DFT results

DFT-HSE06 predicts that Pb3Se4 [No. 12] has a N(E) within ~0.2 eV of EF of 0.397 states/eV per atom.
v2-sregTM gives SnGe8C [R3m] (remark: doubtful: the k-mesh, or the interpolation on it, may be too coarse) a N(E) within ~0.2 eV of EF of 0.090 states/eV per atom.
WC predicts that PtGe (platinum monogermanide) [No. 194] has a N(E) within ~0.2 eV of EF of 0.440 states/eV per atom and a Fermi-surface average of vF of 8.421 10⁵ m/s.
BEEF-vdW predicts that CaNi2AlSi [I-4m2] (on the lattice of CaNi2AlGa) has a N(E) within ~0.2 eV of EF of 0.614 states/eV per atom.
TPSS gives Al5Ni4Ti [No. 123] (+1% (001) biaxial strain) a N(E) within ~0.2 eV of EF of 0.496 states/eV per atom, an elastic strain energy of 1.463 meV atom⁻¹ and a direction-averaged in-plane stress σip (positive for tension) of 2.016 GPa.
WC predicts that Pt2PdNi3 [P3m1] has a N(E) within ~0.2 eV of EF of 1.587 states/eV per atom, a spin polarization near the Fermi level of -66.47 % and a largest atomic spin magnetic moment of 0.863 μ_B.
N12 gives NbTa3Zr2N2 [No. 99] (-1.6% (001) biaxial strain) a N(E) within ~0.2 eV of EF of 0.651 states/eV per atom.
HSE03 predicts that ZrTiV3Fe [R3m] has a N(E) within ~0.2 eV of EF of 0.731 states/eV per atom.
DFT-PBEsol predicts that NiEuGe3 [No. 107] (remark: doubtful: the average over energy may be far from the value at the Fermi level itself, and can even change the other way) has a N(E) within ~0.2 eV of EF of 0.664 states/eV per atom and a spin polarization near the Fermi level of 50.43 %.
DFT-r2SCAN gives Pb2AgAu2Co3 [No. 38] a N(E) within ~0.2 eV of EF of 0.587 states/eV per atom, a spin polarization near the Fermi level of -45.22 % and a largest atomic spin magnetic moment of 2.014 μ_B.
DFT-PBEsol gives Ag3Pt [No. 194] (input structure: Cmcm, No. 63) a N(E) within ~0.2 eV of EF of 0.297 states/eV per atom, a Voigt–Reuss–Hill shear modulus of 31.60 GPa, a Young's modulus (Voigt–Reuss–Hill average) of 87.67 GPa, a relative total energy (I4/mmm phase taken as zero) of 163.4 meV atom⁻¹, a Hill-averaged Poisson ratio of 0.387 and a longitudinal wave speed cL in a polycrystal of 3.759 km s⁻¹.
DFT (LDA) predicts that Ir3AgNi [No. 8] has a N(E) within ~0.2 eV of EF of 1.268 states/eV per atom.
mBEEF gives HgMgSr2As4 [No. 119] a N(E) within ~0.2 eV of EF of 0.112 states/eV per atom.
DFT-PBEsol predicts that WIr2Co [Cmcm] has a N(E) within ~0.2 eV of EF of 0.826 states/eV per atom.
DFT-PBEsol gives PdPt5Ta4 [No. 123] (+4.5% strain along the [100] axis, no transverse cell relaxation) a N(E) within ~0.2 eV of EF of 0.742 states/eV per atom and a uniaxial stress (+ tensile, − compressive) of 14.80 GPa.
DFT-HSE06 predicts that Nb2FeTeS5 [No. 8] has a N(E) within ~0.2 eV of EF of 0.080 states/eV per atom and a largest atomic spin magnetic moment of 2.698 μ_B.